| formula | system | method | remark | result |
|---|---|---|---|---|
| an O vacancy in amorphous Ga-Zn oxide (Ga:Zn = 2:1) | 168-atom sample no. 6, Fermi level at the conduction band minimum, against ½O2 | DD-PBE0 | a learned potential made the glass; not checked against measurements; corrected for the glass's own relaxation | formation energy at the most stable site (charge 0) 2.71 eV |
| interstitial H in amorphous In-Ga-Zn oxide (In:Ga:Zn = 1:1:2) | 162-atom sample no. 7, Fermi level at the conduction band minimum, against ½H2 | HSE06 (relaxed in HSE06) | a learned potential made the glass; not checked against measurements; includes a lasting rearrangement of the glass | formation energy at the most stable site (charge -1, as a hydroxyl beside two trapped electrons) 0.03 eV |
| interstitial H in amorphous In-Zn oxide (In:Zn = 1:3) | 153-atom sample no. 7, Fermi level at the conduction band minimum, against ½H2 | HISS | a learned potential made the glass; not checked against measurements | formation energy at the most stable site (charge +1) -1.28 eV; formation energy at the most stable site (charge -1, counting only the hydride at -1) 0.54 eV; formation energy at the most stable site (charge -1, as a hydroxyl beside two trapped electrons) 0.13 eV |
| O-vacancy defect in a-InGaZnO4 cooled at 3 K ps⁻¹ | sample #4 (168 atoms), Fermi level at the CBM, relative to ½O2 | r²SCAN | a learned potential made the glass; not checked against measurements | formation energy at the most stable site (charge +2) 1.56 eV; formation energy at the most stable site (charge 0) 2.92 eV |
| an O vacancy in amorphous In-Ga-Zn oxide (In:Ga:Zn = 1:3:6) | 154-atom sample no. 2, Fermi level at the conduction band minimum, against ½O2 | HSE06 (relaxed in HSE06) | a learned potential made the glass; not checked against measurements; corrected for the glass's own relaxation | formation energy at the most stable site (charge +2) 2.31 eV |
| interstitial H in amorphous In-Ga-Zn-O with an In:Ga:Zn atomic ratio of 3:2:1 | sample #4 (174 atoms), Fermi level at the CBM, relative to ½H2 | HSE06 | a learned potential made the glass; not checked against measurements | formation energy at the most stable site (charge +1) -1.31 eV; formation energy at the most stable site (charge -1, counting only the hydride at -1) 0.81 eV; formation energy at the most stable site (charge -1, as a hydroxyl beside two trapped electrons) 0.22 eV |
| interstitial H in amorphous In-Ga-Zn-O with an In:Ga:Zn atomic ratio of 1:3:2 | sample #8 (168 atoms), Fermi level at the CBM, relative to ½H2 | HISS | a learned potential made the glass; not checked against measurements | formation energy at the most stable site (charge +1) -0.40 eV; formation energy at the most stable site (charge -1, counting only the hydride at -1) -0.03 eV |
| interstitial H in amorphous In-Ga-Zn-O with an In:Ga:Zn atomic ratio of 2:1:1 | sample #7 (171 atoms), Fermi level at the CBM, relative to ½H2 | HISS | a learned potential made the glass; not checked against measurements; includes a lasting rearrangement of the glass | formation energy at the most stable site (charge -1, as a hydroxyl beside two trapped electrons) -0.18 eV |
| interstitial H in amorphous In-Ga-Zn-O with an In:Ga:Zn atomic ratio of 10:1:1 | sample #3 (177 atoms), Fermi level at the CBM, relative to ½H2 | HISS | a learned potential made the glass; not checked against measurements | formation energy at the most stable site (charge +1) -1.32 eV; formation energy at the most stable site (charge -1, counting only the hydride at -1) 0.49 eV; formation energy at the most stable site (charge -1, as a hydroxyl beside two trapped electrons) 0.48 eV |
| an O vacancy in amorphous In-Zn oxide (In:Zn = 1:1) | 162-atom sample no. 7, Fermi level at the conduction band minimum, against ½O2 | r²SCAN | a learned potential made the glass; not checked against measurements | formation energy at the most stable site (charge +2) 1.32 eV; formation energy at the most stable site (charge 0) 2.62 eV |
| interstitial H in amorphous In2O3 | 180-atom sample no. 2, Fermi level at the conduction band minimum, against ½H2 | r²SCAN | a learned potential made the glass; not checked against measurements; the trap may ionise in a larger cell; includes a lasting rearrangement of the glass | formation energy at the most stable site (charge -1, as a hydroxyl beside two trapped electrons) 0.63 eV |
| oxygen vacancy (V_O) in amorphous indium gallium oxide with In:Ga = 1:2 | sample #6 (180 atoms), Fermi level at the CBM, relative to ½O2 | DD-PBE0 | a learned potential made the glass; not checked against measurements | formation energy at the most stable site (charge +2) 3.52 eV; formation energy at the most stable site (charge 0) 2.68 eV |
| V_O in a-In-Ga-Zn-O (In:Ga:Zn = 1:2:1) | sample #3 (171 atoms), Fermi level at the CBM, relative to ½O2 | DD-PBE0 | a learned potential made the glass; not checked against measurements; corrected for the glass's own relaxation | formation energy at the most stable site (charge +2) 3.46 eV |
| H interstitial in amorphous In-Ga-O (In:Ga = 1:5) | sample #5 (180 atoms), Fermi level at the CBM, relative to ½H2 | r²SCAN | a learned potential made the glass; not checked against measurements; includes a lasting rearrangement of the glass | formation energy at the most stable site (charge -1, as a hydroxyl beside two trapped electrons) 0.62 eV |
| H interstitial in amorphous In-Zn-O (In:Zn = 1:5) | sample #5 (150 atoms), Fermi level at the CBM, relative to ½H2 | r²SCAN | a learned potential made the glass; not checked against measurements | formation energy at the most stable site (charge +1) -1.14 eV; formation energy at the most stable site (charge -1, counting only the hydride at -1) 1.02 eV |
| an O vacancy in amorphous In-Zn oxide (In:Zn = 1:2) | 156-atom sample no. 5, Fermi level at the conduction band minimum, against ½O2 | DD-PBE0 | a learned potential made the glass; not checked against measurements | formation energy at the most stable site (charge +2) 2.61 eV; formation energy at the most stable site (charge 0) 2.33 eV |
| V_O in a-In-Ga-Zn-O (In:Ga:Zn = 5:1:6) | sample #5 (162 atoms), Fermi level at the CBM, relative to ½O2 | r²SCAN | a learned potential made the glass; not checked against measurements | formation energy at the most stable site (charge +2) 1.86 eV; formation energy at the most stable site (charge 0) 2.83 eV |
| interstitial H in amorphous Ga-Zn oxide (Ga:Zn = 1:5) | mean over samples, Fermi level at the conduction band minimum, against ½H2 | r²SCAN | a learned potential made the glass; not checked against measurements | formation energy at the most stable site (charge +1) -1.04 eV; formation energy at the most stable site (charge -1, counting only the hydride at -1) 0.49 eV |
| interstitial H in amorphous Ga2O3 | 180-atom sample no. 6, Fermi level at the conduction band minimum, against ½H2 | HISS | a learned potential made the glass; not checked against measurements | formation energy at the most stable site (charge +1) -0.26 eV; formation energy at the most stable site (charge -1, counting only the hydride at -1) -0.16 eV |
| an O vacancy in amorphous In-Ga-Zn oxide (In:Ga:Zn = 2:3:1) | 174-atom sample no. 4, Fermi level at the conduction band minimum, against ½O2 | r²SCAN | a learned potential made the glass; not checked against measurements | formation energy at the most stable site (charge 0) 2.81 eV |
| V_O in a-In-Ga-Zn-O (In:Ga:Zn = 3:1:2) | sample #6 (168 atoms), Fermi level at the CBM, relative to ½O2 | DD-PBE0 | a learned potential made the glass; not checked against measurements | formation energy at the most stable site (charge +2) 2.34 eV |
| H interstitial in amorphous In-Ga-O (In:Ga = 3:1) | sample average, EF set to the CBM, μ = ½E(H2) | HSE06 | a learned potential made the glass; not checked against measurements | formation energy at the most stable site (charge +1) -1.34 eV; formation energy at the most stable site (charge -1, counting only the hydride at -1) 1.04 eV |
| H interstitial in amorphous Ga-Zn-O (Ga:Zn = 1:2) | sample #2 (156 atoms), Fermi level at the CBM, relative to ½H2 | HSE06 (relaxed in HSE06) | a learned potential made the glass; not checked against measurements | formation energy at the most stable site (charge +1) -1.04 eV; formation energy at the most stable site (charge -1, counting only the hydride at -1) 0.50 eV |
| V_O in a-In-Ga-Zn-O (In:Ga:Zn = 2:1:2) | sample average, EF set to the CBM, μ = ½E(O2) | HSE06 | a learned potential made the glass; not checked against measurements | formation energy at the most stable site (charge +2) 1.73 eV; formation energy at the most stable site (charge 0) 2.29 eV |
| H interstitial in amorphous Ga-Zn-O (Ga:Zn = 1:1) | sample #6 (162 atoms), Fermi level at the CBM, relative to ½H2 | DD-PBE0 | a learned potential made the glass; not checked against measurements | formation energy at the most stable site (charge +1) 0.07 eV; formation energy at the most stable site (charge -1, counting only the hydride at -1) -0.09 eV |
| interstitial H in amorphous In-Ga-Zn-O with an In:Ga:Zn atomic ratio of 2:2:1 | sample #3 (168 atoms), Fermi level at the CBM, relative to ½H2 | HISS | a learned potential made the glass; not checked against measurements; includes a lasting rearrangement of the glass | formation energy at the most stable site (charge -1, as a hydroxyl beside two trapped electrons) -0.53 eV |
| interstitial H in amorphous In-Ga-Zn oxide (In:Ga:Zn = 3:1:1) | 168-atom sample no. 6, Fermi level at the conduction band minimum, against ½H2 | HISS | a learned potential made the glass; not checked against measurements | formation energy at the most stable site (charge +1) -0.70 eV; formation energy at the most stable site (charge -1, counting only the hydride at -1) 0.71 eV; formation energy at the most stable site (charge -1, as a hydroxyl beside two trapped electrons) -0.24 eV |
| H interstitial in amorphous In-Zn-O (In:Zn = 2:1) | sample #6 (168 atoms), Fermi level at the CBM, relative to ½H2 | HSE06 (relaxed in HSE06) | a learned potential made the glass; not checked against measurements | formation energy at the most stable site (charge +1) -1.23 eV; formation energy at the most stable site (charge -1, counting only the hydride at -1) 1.13 eV |
| interstitial H in amorphous In-Ga-Zn-O with an In:Ga:Zn atomic ratio of 2:1:3 | sample #3 (162 atoms), Fermi level at the CBM, relative to ½H2 | DD-PBE0 | a learned potential made the glass; not checked against measurements | formation energy at the most stable site (charge +1) -0.69 eV; formation energy at the most stable site (charge -1, counting only the hydride at -1) 0.30 eV |
| interstitial H in amorphous In-Ga-Zn oxide (In:Ga:Zn = 1:1:4) | 156-atom sample no. 3, Fermi level at the conduction band minimum, against ½H2 | HSE06 | a learned potential made the glass; not checked against measurements | formation energy at the most stable site (charge +1) -0.93 eV; formation energy at the most stable site (charge -1, counting only the hydride at -1) 0.66 eV; formation energy at the most stable site (charge -1, as a hydroxyl beside two trapped electrons) 0.50 eV |
| an O vacancy in amorphous In-Ga oxide (In:Ga = 1:1) | 180-atom sample no. 2, Fermi level at the conduction band minimum, against ½O2 | HSE06 | a learned potential made the glass; not checked against measurements; corrected for the glass's own relaxation | formation energy at the most stable site (charge +2) 2.33 eV |